DFT results

With LDA, we obtain for layered hexagonal phase of GaN containing calcium at 8.33% and silicon at 8.33% of the cation sites, constrained to stay flat (clamped to the wurtzite phase's (0001) plane at -2% biaxial strain, one quasi-random Ga40Ca4Si4N48 cell) (remark: not checked against measurements) an energy difference from the wurtzite film, E − E_film(wurtzite) of 623.8 meV per formula unit.

Calculations on layered hexagonal (held flat) AlN with Zn on 8.33% of the cation sites and Hf on 8.33% of the cation sites (clamped to the wurtzite phase's (0001) plane at +3% biaxial strain, one quasi-random Al40Zn4Hf4N48 cell) with r2SCAN (remark: not checked against measurements) yield an energy difference from the wurtzite film, E − E_film(wurtzite) of 177.5 meV per formula unit.

With r2SCAN+rVV10, we obtain for layered hexagonal (held flat) ZnO with Be on 25% of the cation sites (clamped to the wurtzite phase's (0001) plane at -3% biaxial strain, one quasi-random Zn36Be12O48 cell) (remark: not checked against measurements) an energy difference from the wurtzite film, E − E_film(wurtzite) of 301.1 meV per formula unit.

With PBEsol, we obtain for silicon-doped, cation-deficient Al0.75Sc0.25N, hexagonal BN-like polymorph with planarity enforced, 6.25% dopant and 2.08% compensating vacancies on cation sites (clamped to the wurtzite phase's (0001) plane at 0% biaxial strain, one quasi-random Al32Sc12Si3N48 cell) (remark: not checked against measurements) an energy difference from the wurtzite film, E − E_film(wurtzite) of 243.8 meV per formula unit.

Calculations on In-doped layered hexagonal GaN (8.33% of cation sites, layers held flat) (clamped to the wurtzite phase's (0001) plane at -1% biaxial strain, one quasi-random Ga44In4N48 cell) with LDA (remark: not checked against measurements) yield an energy difference from the wurtzite film, E − E_film(wurtzite) of 622.3 meV per formula unit.

With r2SCAN+rVV10, we obtain for layered hexagonal (held flat) AlN with Ca on 16.7% of the cation sites and Si on 16.7% of the cation sites (clamped to the wurtzite phase's (0001) plane at +2% biaxial strain, one quasi-random Al32Ca8Si8N48 cell) (remark: not checked against measurements) an energy difference from the wurtzite film, E − E_film(wurtzite) of 367.9 meV per formula unit.

Calculations on Gd-doped layered hexagonal GaN (33.3% of cation sites, layers held flat) (clamped to the wurtzite phase's (0001) plane at +2% biaxial strain, one quasi-random Ga32Gd16N48 cell) with r2SCAN+rVV10 (remark: not checked against measurements) yield an energy difference from the wurtzite film, E − E_film(wurtzite) of 282.7 meV per formula unit.